RuO(OH)* + H* → RuO* + H2O* on Ru(10-11) / rev-vdW-DF2 (remark: this method puts whole depositions too far uphill) / ΔE_rxn (species adsorbed separately) 0.95 eV
NH2* + O* → NH* + OH* on Mo(321) / RPBE//rev-vdW-DF2 (remark: not checked against measurements) / ΔE_rxn (species adsorbed separately) 0.39 eV